Computed values

formula  symmetry  case  theory  remark  result
amorphous In-Ga-Zn oxide (In:Ga:Zn = 1:3:2)  -  O atom (neighbours Zn at 1.98 Å (which has 4 O), Ga at 2.04 Å (5 O), In at 2.20 Å (5 O), Zn at 2.20 Å (5 O); 2.57 Å from the defect) at interstitial H (charge -1; as H on metal; nearest metals Zn at 1.8 Å, In at 1.8 Å, Ga at 2.6 Å, Zn at 2.9 Å and Zn at 3.0 Å)  r²SCAN  not checked against measurements; a learned potential made the glass; usually not the lowest form at this charge; without the cell's charged background, about 0.2 eV higher per unit of positive charge; with the core hole its sign may differ  initial-state O 1s core-level binding energy shift relative to the O average in the defect-free film -0.64 eV; O 1s binding energy shift without final-state effects, relative to the same atom in the absence of the defect -0.41 eV
C_Co in CoSi(100) (Co/Si-terminated, site depth 3.0 Å)  -  C moves off-site on relaxation  rev-vdW-DF2  this method missed its lab check on pure metals; metastable, as the impurity lies lower away from the site; reference state: run without spin, though it may be magnetic  segregation energy E_seg with respect to the same type of site at a depth of 4.3 Å (negative if this site is favoured) -0.97 eV
bare (-111) surface of monoclinic HfO2  -  surface O atom (bonded to H and 2 Hf; 0.1 Å above the adsorbate-free surface's top heavy atom) beside reacted acetylacetone (enol) (split into C5H7O2 (on Hf) and H (on O)), θ = 0.76 nm⁻²  r2SCAN on r2SCAN+rVV10 geometries  other products may be lower  Bader effective charge of oxygen in the ground state -1.33 e; net Bader charge of the core-ionized oxygen atom, core-hole charge included -0.81 e
CH3O(ads) on the mixed Ni–Si termination of NiSi(010) (unit cell edges b < a < c)  -  -  RPBE//rev-vdW-DF2  the same calculation in rev-vdW-DF2 missed its lab check  formation energy referenced to gas-phase CH4, H2O and H2 0.45 eV
solid Co(acac)3  -  molecular crystal, space group P21/c, 4 formula units per primitive cell  rev-vdW-DF2  this method missed its lab check on differences between like compounds; probably too high, as the crystal has no thermal expansion or disorder  entropy of sublimation at 298 K and 1 bar 274 J/(mol K)
reaction RuCp2* → Ru(cyclo[CCHCHCHCH])(Cp)* + H* on Ru(0001) precovered with 10.1 O per nm²  -  surface cell area 1.59 nm²  rev-vdW-DF2  this method missed its lab check on clean surfaces' barriers; includes a transfer of charge that depends on the cell, and is probably overstated; the barrier may be too low, as DFT didn't follow the whole path  ETS − EIS, with the adsorbed reactant as initial state 0.13 eV
aqueous conversion of [Ta(CH4N2O)(OH)5] (octahedral, singlet, ligand bound by 1 carbonyl O) to [TaO(CH4N2O)(OH)3] (trigonal bipyramidal, singlet, ligand bound by 1 carbonyl O)  -  balanced by liquid water; ligand, in any protonation state: urea  ωB97M-V/SMD//B3LYP-D4 with no outer waters  not checked against measurements  standard Gibbs energy change (ΔG°, 25 °C) 10.4 kJ mol⁻¹
bare (111)-oriented copper surface  -  C atom (bonded to O and Ru, and to Cu of the surface; one of 2 alike) of intact adsorbed tricarbonyl(1,3-cyclohexadiene)ruthenium, θ = 1.14 nm⁻²  r2SCAN on r2SCAN+rVV10 geometries  at best metastable, as a reacted form is lower  Bader effective charge of carbon in the ground state 0.78 e; net Bader charge of the core-ionized carbon atom, core-hole charge included 0.08 e; increase in the adsorbate's Bader electron population with the core hole (an overestimate of the charge transfer) 1.09
Co on the Al site at the Σ3 (111)[1-10] symmetric tilt grain boundary of CsCl-type NiAl  -  boundary loaded with 1.76 solute atoms per nm²  PBEsol + Landauer transport  the same calculation in r2SCAN missed its lab check on pure metals' clean boundaries; what a magnetic solute adds depends strongly on the functional; may not be converged  specific resistance, ↑ spin channel only 1.77 fΩ m²; specific resistance, ↓ spin channel only 2.54 fΩ m²
TiAl thermal ALD recipe (first pulse: Ti(C6H6)2, second pulse: Al(CH3)3, substrate: Al-terminated γ-TiAl(110))  -  doses: 10 Pa for 2 s then 100 Pa for 10 s, with 5 s purges  a mean-field microkinetic model on rev-vdW-DF2 (worse than guessing on published processes)  this model missed its lab check; the model has no sink for the precursor's carbon, so any that stays limits growth; saturation is unsure, as dense layers rebuild the surface; no growth of TiAl, with solid TiC favoured; that may be false, as this functional puts deposition too far uphill; not yet steady  net GPC (Al, 100 °C) 0.00 atoms/nm²; net GPC (Ti, 100 °C) 0.00 atoms/nm²; net GPC (Al, 200 °C) 0.020 atoms/nm²; net GPC (Ti, 200 °C) 0.00 atoms/nm²; net GPC (Al, 300 °C) 0.00 atoms/nm²; net GPC (Ti, 300 °C) 0.00 atoms/nm²
aluminum nitride  P63mc  c-type screw dislocation threading along [0001], b = [0001], line direction [0001], lowest-energy core found, dislocation dipole with 19 Å core separation  r²SCAN  the same calculation in HSE06 missed its lab check  highest occupied electronic state referenced to the bulk valence band edge (bulk Eg = 4.91 eV) 1.03 eV; lowest unoccupied level relative to the bulk VBM (bulk band gap 4.91 eV) 3.78 eV
otherwise clean adatom-reconstructed Si(111)-2×2 surface  -  reaction H* + H* → H2(g) (recombinative desorption) at an adatom and the nearest rest atom (Si-H and Si-H), 1.54 nm² surface cell  rev-vdW-DF2//r2SCAN+rVV10  r2SCAN+rVV10 missed its lab check on barriers  activation barrier 2.12 eV; Ea,rev (from adsorbed products) 0.72 eV
AlN with 33.3% cation-site Gd doping in the layered-hexagonal (h-BN-type) phase, layers held planar  -  in-plane cell vectors of the wurtzite phase's (0001) plane scaled by 0% biaxial strain, one special quasi-random Al32Gd16N48 cell  r2SCAN+rVV10  -  mean Bader charge on Al atoms 2.48 e; mean Bader charge on Gd atoms 1.85 e; mean Bader charge on N atoms -2.27 e
amorphous InGaZnO4 (cooled at 3 K/ps)  -  In atom (bonded to 6 O; to 5 O without the defect; 2.49 Å from the defect) at an O vacancy (charge +2; the missing O was bonded to 2 In and 2 Ga; nearest metals Ga at 2.0 Å, Ga at 2.3 Å, In at 2.5 Å, In at 2.5 Å and Ga at 3.0 Å)  HSE06 on r2SCAN geometries  such values missed their lab check, which had only other elements; a learned potential made the glass  C_Q (e²qQ/h) of ¹¹⁵In -231 MHz
Mo (110), bare  -  inhibitor layer of methanesulfonic acid (bound by MeSO3H → CH3SO3* + ½ H2), 1.54 nm² supercell  optB88-vdW//r2SCAN+rVV10  r2SCAN+rVV10 missed its lab check on layers' densities and losses  θ_sat, until sites run out or further molecules gain over 2.0 eV less than the first 5.9 molecules per nm²
one excess H2O in molecular or dissociated (2 OH) form in a-InGaZnO (In/Ga/Zn = 2/1/2)  -  at a site beside a void where it rests at charge 0 as two hydroxyls, with O bonded to In at 2.10 Å, In at 2.12 Å, and O bonded to Zn at 2.06 Å, Zn at 2.16 Å, In at 2.32 Å  HSE06 (relaxed in HSE06)  a learned potential made the glass; not checked against measurements, and a related check on crystals missed; one site in one model; includes a lasting rearrangement of the glass  ΔE(molecule → 2 OH) -0.71 eV
nickel disilicide  Fm-3m  Ni interstitial  RPBE + dilute-defect thermodynamics  not checked against measurements; the real crystal may never be dilute in its defects  E_f,eff (low T, stoichiometric composition) 2.22 eV
zinc-blende GeSi  F-43m  interstitial N  r2SCAN with HSE06 band edges  a lower state may be missing  no-phonon line energy for hole trapping by the defect in charge state -1 0.64 eV; Franck–Condon shift for hole capture at charge -1 0.20 eV; mean phonon energy ħω for hole capture at q = -1 32 meV; lower-bound estimate of the Huang–Rhys parameter S for hole trapping in charge state -1 6.1; classical barrier for nonradiative hole capture in charge state -1 0.25 eV; full width at half maximum of the emission band at room temperature for hole capture at charge -1 0.25 eV
yttrium-doped wurtzite Al0.67Sc0.33N (16.7% of cation sites)  -  (0001) film, in-plane biaxial strain +2%, a single quasi-random Al24Sc16Y8N48 configuration  r2SCAN+rVV10  -  mean Bader charge on Al atoms 2.48 e; mean Bader charge on Sc atoms 1.89 e; mean Bader charge on Y atoms 1.97 e; mean Bader charge on N atoms -2.20 e
hydroxylated α-cristobalite SiO2(101) (single silanols, 4.9 OH/nm²)  -  O atom (in Cl2H2MoNO; bonded to Mo) of the adsorbed product of the step O-MoOCl3* + NH3 → O-MoOCl2(NH2)* + HCl (earlier: MoOCl4 binds at O-H and loses Cl as HCl), θ = 0.61 nm⁻²  HSE06 ΔSCF on r2SCAN+rVV10 geometries  its lab check passed, but had no case like this; the product may have lower forms  binding energy Eb of the oxygen 1s level with respect to the vacuum level of the surface without adsorbates (calibrated to one measured line) 538.19 eV; binding energy offset of the oxygen 1s photoemission peak from the substrate's own peak 0.24 eV
gas-phase EI fragmentation HfOCl2 + e⁻ → [HfOCl]⁺ + Cl + 2e⁻  -  -  ωB97M-V//ωB97X-D3(BJ)  not checked against measurements  thermochemical reaction threshold ΔE(0 K) 12.67 eV
amorphous Ga-Zn oxide (Ga:Zn = 2:1)  -  defect-free, quenched sample 2  HSE06 ΔSCF on r2SCAN geometries  such values missed their lab check; a learned potential made the glass  change in mean [BE(O 1s) − BE(Ga 2p)] vs. crystalline β-Ga2O3 -0.18 eV; change in the mean O 1s − Zn 2p binding energy difference relative to crystalline ZnO 0.01 eV
aqueous conversion of [Zr(CHO2)(OH)3(H2O)2] (distorted octahedral, singlet, ligand bound by 1 carboxyl O) to [Zr(CHO2)(OH)3(H2O)] (octahedral, singlet, ligand bound by 2 carboxyl O)  -  balanced by liquid water; ligand, in any protonation state: formate  LC-ωPBE-D3(BJ)/SMD//B3LYP-D4 with no outer waters  not checked against measurements  standard Gibbs energy change (ΔG°, 25 °C) 9.4 kJ mol⁻¹
reaction C2H6* → 2 CH3* on Si-terminated ZrSi2(021) (axes c < a < b)  -  -  r2SCAN+rVV10//rev-vdW-DF2  the same calculation in rev-vdW-DF2 missed its lab check  ETS − EIS, with the adsorbed reactant as initial state 2.07 eV; transition-state level on the energy profile, with the gas-phase reactant as zero 1.86 eV
neutral P atom interacting with a neutral Lu atom in vacuum  -  for the lowest state found, signed by the polarity of the lutetium end  scalar-relativistic r2SCAN  -  μ(R = 2 Å) 5.26 D; μ(R = 2.2 Å) 6.33 D
gas-phase ion-pair formation e⁻ + SnMe3(SMe) → SnMe3⁺ + SMe⁻ + e⁻  -  -  r2SCAN-D4//ωB97X-D3(BJ)  not checked against measurements  thermochemical reaction threshold ΔE(0 K) 7.64 eV
the aqueous reaction NH3 + In(OH)2(OIn(OH)2(H2O))(H2O) → In(OH)2(NH2)(H2O) + In(OH)3(H2O)  -  undissociated molecules at 1 mol/L in pure water, no explicit solvent  ωB97M-V/C-PCM//B3LYP-D4  checked against only a few measurements  ΔG at 25 °C 4.2 kJ mol⁻¹
cation-terminated In0.5Ga0.5As(001)/Al2O3 heterostructure  -  Al atom (bonded to 5 O at 1.74 to 2.13 Å; 3.5 Å from the defect's centre; 5.2 Å into the amorphous Al2O3 from the interface) at an O vacancy (charge +2; 5.8 Å into the amorphous Al2O3 from the interface) in a stack  r2SCAN ΔSCF on HSE06 geometries  atoms' shifts narrowly missed their lab check; one small model of the interface; the alloy is an ordered stand-in; atoms move off their sites; the frozen core made Al's shifts 12% off in test molecules  Al 2p chemical shift from the average binding energy in the bulk-like region of the amorphous Al2O3 in the absence of the defect 0.49 eV
HZO  Pc  complex formed by a Hf vacancy and interstitial H, chemically ordered alloy, most stable configuration at every charge state  r²SCAN  not checked against measurements  trap level Et − Ev (1-/3-) 0.80 eV; dε(-1/-3)/dP, referenced to the VBM 6 meV/GPa; pressure coefficient of the (-1/-3) transition level relative to the conduction band, as depth below the CBM 7 meV/GPa
gaseous Si3H8  -  name: trisilane  B2GP-PLYP-D3(BJ)//ωB97X-D3(BJ)  -  vertical ionization potential 9.93 eV; adiabatic ionization energy 9.09 eV
additional tungsten atom in the amorphous Pd78Cu6Si16 matrix  -  inserted into the largest voids, then relaxed, average over sites  PBEsol on r2SCAN geometries  not checked against measurements; a learned potential made the glass  solution energy relative to bulk W 0.88 eV; E_sol at the TS of the minimum-barrier hop (vs. bulk W) 1.86 eV
amorphous InGaZnO_x (In/Ga/Zn molar ratio 3/1/2)  -  O atom (bonded to 1 In, 1 Ga and 2 Zn; 3.94 Å from the defect) at an O vacancy holding one H (charge -1; as H on metal; the missing O was bonded to 4 In; nearest metals In at 1.9 Å, In at 2.0 Å, In at 2.3 Å, In at 2.3 Å and Ga at 3.5 Å)  HSE06 on r2SCAN geometries  such values missed their lab check; a learned potential made the glass; metals trap two of the electrons, and in HSE06 such forms are almost never as stable as charge +1  nuclear quadrupole coupling constant C_Q of ¹⁷O -2.65 MHz